Formula & Symmetry & System & Method & Remark & Ionization potential (IP) [eV] \\
\hline
Cd3S2Se & Imm2 & (010) surface, 12.6 Å film & DFT-PBEsol & - & 5.8 \\
Ga2TeSe & P63mc & sheet, 4 layers & DFT (LDA) & doubtful & 5.6 \\